Within RPBE//rev-vdW-DF2, the reaction Al(CH3)2ClF* → Al(CH3)2Cl* + F* on Al-terminated Al3Ti(110) is found to have an activation barrier relative to the adsorbed reactant of 1.17 eV.

A C interstitial defect (C(i)) in monoclinic hafnium oxide (charge +4, C1 symmetry, local vibrational mode: the 2nd highest of 4) was studied in HSE06 at r²SCAN's lattice (remark: its lab check passed, but had no case like this; the structure may be metastable in r2SCAN), where its harmonic wavenumber equals 1080 cm-1.

the gas-phase dissociative ionization e⁻ + tBuCl → tBu⁺ + Cl + 2 e⁻ (parent molecule: tert-butyl chloride) was studied in CCSD(T)//ωB97X-D3(BJ), where its thermodynamic threshold energy at 0 K equals 10.42 eV.

Within scalar-relativistic LDA, an isolated pair of neutral Li and Zn atoms (lowest electronic state found, relative to the separate atoms) (remark: not checked against measurements) is found to have a two-body interaction energy at 1.3 Å separation of 6.460 eV, a two-body interaction energy at 1.4 Å separation of 4.676 eV, a two-body interaction energy at 1.5 Å separation of 3.379 eV, a two-body interaction energy at 1.6 Å separation of 2.431 eV, a two-body interaction energy at 1.8 Å separation of 1.255 eV and a two-body interaction energy at 2 Å separation of 0.444 eV.

Within PBEsol + dilute-defect thermodynamics, antisite Al on the Zr sublattice (Al(Zr)) in ZrAl [Cmcm] (remark: not checked against measurements) is found to have an E_f^eff (300 °C, stoichiometric) of 1.16 eV, an apparent defect formation energy at 300 °C, 0.2 at.% excess Al of 0.00 eV and an apparent defect formation energy at 300 °C, 0.2 at.% excess Zr of 2.31 eV.

Within HSE06 on r²SCAN geometries, an O atom (neighbours Zn at 2.04 Å (which has 5 O), Zn at 2.08 Å (5 O), In at 2.13 Å (4 O), In at 2.18 Å (6 O); 2.88 Å from the defect) at an O vacancy (charge +1; the missing O was bonded to 3 In; nearest metals In at 2.1 Å, In at 2.3 Å, In at 3.0 Å, Zn at 3.4 Å and Zn at 3.4 Å) in amorphous mixed oxide of indium, gallium and zinc in the atomic proportions 3:1:2 (remark: a learned potential made the glass; it may ionize in a larger cell; this form is never the stable one in HSE06) is found to have a s-orbital spin population in the atom's PAW sphere of 0.006 electrons and a l = 1 projected spin population in the atom's PAW augmentation sphere of 0.040 electrons.

Within RPBE on r²SCAN+rVV10 geometries, a single Ga atom on free-standing graphene with a 3-atom vacancy cluster (trivacancy) (remark: not checked against measurements; the path didn't fully converge; a trap on the path costs more to leave; leaving the opening costs more) is found to have a ΔE‡ for passage through the sheet, relative to the landing site of 0.38 eV.

The reaction SiH3CH3(g) → SiH2CH3* + H* (dissociative adsorption) at facing atoms of two dimer rows (bare Si and bare Si) on clean Si(001) 2×1 (cell cross-section 2.36 nm² parallel to the surface) was studied in r²SCAN+rVV10, where its d(Si–Si) at the TS (bond formed) equals 3.19 angstrom, its R(H-Si) in the transition-state geometry, new bond equals 1.70 angstrom, its d(Si–H) at the TS (bond cleaved) equals 1.64 angstrom and its lower bound on the magnitude of the imaginary frequency at the transition state equals 48 cm-1.

the gas-phase reaction AlMe2(NHiPr) → AlMe2 + NHiPr was studied in PBE0-D3(BJ), where its R(Al-N_LG) in the reactant, LG = leaving group equals 1.775 angstrom, its total Wiberg-Mayer bond order to the leaving ligand equals 0.96, its compliance-based force constant of the bond that breaks equals 377 N/m, its Bader charge of the leaving ligand in the reactant equals -0.81 e and its De to unrelaxed fragments equals 428 kJ/mol.

Within r²SCAN+rVV10, a surface Ru atom (bonded to H and 9 Ru; level with the adsorbate-free surface's top heavy atom; one of 2 alike) beside the adsorbed product of the step NH3 → NH2* + H* (NH3 dissociates at a bond to H) on clean Ru(0001) (at a coverage of 0.99/nm²) (remark: the product may have lower forms) is found to have a r(Ru-H) of 1.91 angstrom, a shortest Ru–Ru bond of 2.58 angstrom and a maximum Ru–Ru bond length of 2.76 angstrom.

The reaction Hf(NMe2)4 → C8H23HfN4* + H* (by C-H scission; Hf(NMe2)4 = tetrakis(dimethylamido)hafnium) at a full inhibitor layer of 1-octanethiol (bound by OctSH → C8H17S* + ½ H2; 6.1 per nm²), less one molecule per cell, on clean Cu(111) (1.48 nm² surface unit cell, gas-phase pressure of 10 Pa) was studied in transition-state theory on optB88-vdW//r²SCAN+rVV10 (remark: not checked against measurements; from a constrained structure, not a true saddle; the final products' energy is unknown; with estimated vibrations), where its log10 of the site-normalized net reaction rate in s⁻¹ at 150 °C, with competing channels neglected equals -54.2, its log10 of the site-normalized net reaction rate in s⁻¹ at 250 °C, with competing channels neglected equals -44.9 and its log10 of the site-normalized net reaction rate in s⁻¹ at 350 °C, with competing channels neglected equals -38.5.

Within ωB97M-V//ωB97X-D3(BJ), the formation of SiH2N(CH3)2 and H2 from SiH3N(CH3)2 and a free H atom via gas-phase abstraction is found to have an Eckart κ(T) for the highest transition state at T = 100 °C of 1.5, an Eckart κ(T) for the highest transition state at T = 200 °C of 1.3, an Eckart κ(T) for the highest transition state at T = 300 °C of 1.2 and an Eckart κ(T) for the highest transition state at T = 400 °C of 1.1.